First-principles data

Crystal & Symmetry & Functional & Result \\
\hline
orthorhombic Pd$_{5}$Ti$_{6}$Sb & Cmmm, no. 65 & r²SCAN & total magnetic moment per atom 0.00 μ_B/atom \\
monoclinic AgLa$_{2}$C$_{2}$ & C2/c, no. 15 & r²SCAN & reflectance at a wavelength of 450 nm 31 %; reflectance at a wavelength of 550 nm 48 %; reflectance at a wavelength of 633 nm 52 %; reflectance at a wavelength of 650 nm 52 % \\